First-principles data

MN15-L predicts that GaIn2As2Sb in P-3m1, No. 164 (shear strain of +3.38% between the [0001] and [1-100] directions) has a density of states within about 0.2 eV of the Fermi level of 0.428 states/eV per atom.
r2SCAN-L gives SrAu4In in F-43m an energy of formation of -0.42 eV/atom.
rSCAN gives Ca2KRbSb2 in P4mm, No. 99 a volume of 40.4 Å³/atom.
PBEsol+SOC predicts that Fe8B3C in P422, No. 89 has a net moment of 1.11 μB/atom.